orthorhombic ordered MnAl<sub>0.5</sub>In<sub>1.5</sub> in Fmmm, No. 69 by DFT (PBEsol) (remark: doubtful: the cell and its end members may not have kept one structure) -> ΔH<sub>mix</sub> relative to MnAl<sub>2</sub> (P4/mmm) and MnIn<sub>2</sub> (P4/mmm) 44.80 meV atom⁻¹